According to HSE06, Fe incorporated on the Hf sublattice (FeHf) in monoclinic HfO$_2$ in P2$_1$/c, #14 (charge 0, spin 2, about C1 symmetry, nucleus: Fe with 6 O at 1.82 to 2.26 Å, part of the defect and with the most spin) (remark: transition-metal guests' couplings missed their lab check; the ground state is unsure; the orbital term is left out, and may be large) has a ⁵⁷Fe hyperfine principal value of smallest magnitude of -11.1 MHz, an intermediate-magnitude eigenvalue of the iron-57 hyperfine A-tensor of -18.6 MHz, a ⁵⁷Fe hyperfine A-tensor principal value (largest in magnitude) of -19.9 MHz and a core-polarization contribution to the ⁵⁷Fe isotropic hyperfine coupling constant of -32.6 MHz. According to transition-state theory on r2SCAN+rVV10, the reaction Si-F + H2O → Si-OH + HF of one molecule with one Si-F bond in FSG (SiOF) with 7 at.% F (modeled as Si$_{36}$F$_8$O$_{68}$) (at one 1.59 Å bond picked for a low transition state, with the attacked Si bonded to 1 F and 3 O, and the leaving F to 1 Si) (remark: not checked against measurements; the glass is a bond-switching model; no tunnelling or back reaction) has a decadic logarithm of the kinetic prefactor in s⁻¹ with the zero-point vibrational term at 25 °C of 12.7, a log10 of the first-order rate constant in s⁻¹ at 400 °C for a molecule adjacent to the bond of 3.6, a lg r at 400 °C (reaction frequency r per bond in s⁻¹, gas uptake equilibrated at 1 bar) of -0.3, a decadic logarithm of the kinetic prefactor in s⁻¹ with the zero-point vibrational term at 400 °C of 11.9, a log10 of the first-order rate constant in s⁻¹ at 900 °C for a molecule adjacent to the bond of 6.8 and a lg r at 900 °C (reaction frequency r per bond in s⁻¹, gas uptake equilibrated at 1 bar) of 1.9. At the PBE0-D3(BJ)//ωB97X-D3(BJ) level, the gas-phase dissociation WSCl → WCl + S (remark: not checked against measurements) shows a ΔE$_{diss}$(0 K) of 5.47 eV. According to RPBE//rev-vdW-DF2, the surface reaction Co(CO)$_2$_ads → Co(CO)_ads + CO_ads at the Co/Si-terminated (110) surface of CoSi$_2$ (remark: no saddle was found on the path) has a peak energy of the proposed reaction pathway with respect to the adsorbed reactant of 0.22 eV.